Calculations on the etch step (*Si)GeF3 + *Si-F → *Si + *Si + GeF4(g) (GeF4 leaving, with a neighbour's F; once the site has reacted with 2 F2; Ge in place of the reacting Si atom) on (2×1)-reconstructed Si(100) carrying one F on every dimer atom (1.18 nm² surface cell) with rev-vdW-DF2//r2SCAN+rVV10 (remark: r2SCAN+rVV10 missed its lab check on barriers) yield an activation barrier of 2.24 eV, a reverse barrier (from the adsorbed products) of 0.46 eV and an overall barrier (largest rise from any state to a later one, desorption included) of 2.24 eV.
Calculations on the reaction O-Mo(NtBu)2(NMe2)* + H → O-Mo(NtBu)2* + HNMe2 (ligand's removal by a hydrogen atom; following O-H* + Mo(NtBu)2(NMe2)2 → O-Mo(NtBu)2(NMe2)* + HNMe2; the grafted Mo is bonded to one O of the surface) on α-cristobalite SiO2(101) with 4.9 single Si-OH groups per nm² (1.63 nm² surface cell) with r2SCAN+rVV10 (remark: not checked against measurements; the surface has already gained unpaired spins) yield an activation barrier (from the adsorbed state) of 0.32 eV.
Calculations on the reaction O-H* + O-Si(SiCl3)Cl2* → (O)2Si(SiCl3)Cl* + HCl (later ligand exchange; following O-H* + Si2Cl6 → O-Si(SiCl3)Cl2* + HCl; the grafted Si is bonded to one O and two OH of the surface; SiCl3 = trichlorosilyl) on OH-terminated α-Al2O3(0001) with a bridging-OH coverage of 15.3 per nm² (1.37 nm² surface cell) with ωB97M-V//r2SCAN+rVV10 (remark: r2SCAN+rVV10 missed its lab check on barriers; a lower path may exist; other bonds change too; the products lie above the transition state; the saddle covers only part of the step) yield an activation barrier of 0.50 eV and an overall barrier (largest rise from any state to a later one, desorption included) of 0.90 eV.
Calculations on the etch step (*N)2(*NH)Si(NH2) + FNO(g) → (*N)2(*NH)SiF + NH2(NO)(g) (FNO replacing NH2) on β-Si3N4(0001) with 6.0 NH2 and 6.0 NH per nm² (1.50 nm² cell) with HSE06-D3(BJ)//r2SCAN+rVV10 (remark: r2SCAN+rVV10 missed its lab check on barriers; a lower path may exist) yield an activation barrier (from the adsorbed state) of 0.68 eV, a transition-state energy (relative to the separated reactants) of 0.50 eV and a reverse barrier (from the adsorbed products) of 2.66 eV.
With HSE06-D3(BJ)//r2SCAN+rVV10 with a ωB97M-V cluster correction, we obtain for the reaction Cl* + H* → HCl(g) (recombinative desorption) at the two atoms of one dimer (Ge-Cl and Si-H) on otherwise H-terminated Ge(001)-(2×1) (2.56 nm² surface cell) (remark: r2SCAN+rVV10 missed its lab check on barriers; the saddle may be that of another motion) an activation barrier of 2.33 eV, a reverse barrier (from the adsorbed products) of 0.02 eV and an overall barrier (largest rise from any state to a later one, desorption included) of 2.50 eV.
Calculations on the ligand transfer F* + AlH(CH3)2 → H* + AlF(CH3)2, which hands H to a top Hf atom (originally bonded to 5 F and 1 O) on a-HfO2 with an areal fluorine density of 6.7×10¹⁴ cm⁻² (1.19 nm² surface cell) with r2SCAN+rVV10 (remark: this method missed its lab check on barriers; a higher saddle may lie on the way; a lower path may exist; one patch of a glass that a learned potential made; the barrier may be largely the molecule's release from another site; the surface is metastable, as it has a lower form) yield an activation barrier (from the adsorbed state) of 1.15 eV, a transition-state energy (relative to the separated reactants) of -0.86 eV, a reverse barrier (from the adsorbed products) of 0.63 eV and an overall barrier (largest rise from any state to a later one, desorption included) of 2.26 eV.
Calculations on the reaction [C5H7O2]* + Ru(chd)(CO)3 → [C5H7O2]Ru(chd)(CO)2* + CO (Ru(chd)(CO)3 = tricarbonyl(1,3-cyclohexadiene)ruthenium) at a full inhibitor layer of acetylacetone (enol) (bound by Hacac → C5H7O2* + ½ H2; 3.4 per nm²), less one molecule per cell, on clean (100)-oriented TiN surface (1.78 nm² supercell) with optB88-vdW//r2SCAN+rVV10 (remark: not checked against measurements; from a constrained structure, not a true saddle; its electronic state is in doubt) yield an activation barrier (from the adsorbed state) of 2.42 eV.
Calculations on the reaction O-H* + Ru(C6H6)(chd) → O-Ru(C6H6)(chd·H)* (Ru(C6H6)(chd) = (benzene)(1,3-cyclohexadiene)ruthenium) on amorphous TiO2 with 4.1 OH/nm² (1.46 nm² supercell) with rev-vdW-DF2//r2SCAN+rVV10 (remark: r2SCAN+rVV10 missed its lab check on barriers; a lower path may exist; one patch of a glass that a learned potential made) yield an activation barrier (from the adsorbed state) of 0.48 eV and a transition-state energy (relative to the separated reactants) of -0.49 eV.
With RPBE//r2SCAN+rVV10, we obtain for the reaction phenol → C6H5O* + H* (by C-H scission) on bare Ru(0001) (1.01 nm² cell) (remark: r2SCAN+rVV10 missed its lab check on barriers) an activation barrier (from the adsorbed state) of 0.83 eV and a transition-state energy (relative to the separated reactants) of 0.36 eV.
With ωB97M-V//r2SCAN+rVV10, we obtain for the reaction SiH2Cl2(g) + Cl* → H* + SiHCl3(g) (exchange with a surface group; the two bonds swap partners) at a surface Ge atom on Ge(110):Cl (1.36 nm² surface cell) (remark: not checked against measurements; includes the strain of a crowded layer) an activation barrier (from the adsorbed state) of 2.24 eV, a transition-state energy (relative to the separated reactants) of 1.89 eV, a reverse barrier (from the adsorbed products) of 2.96 eV and an overall barrier (largest rise from any state to a later one, desorption included) of 2.24 eV.